Calculated properties

| compound | space group | method | effective mass of electrons [m0] |
|---|---|---|---|
| C38H52N2Te2 | P-1 | r2SCAN+D4 | 2.07 |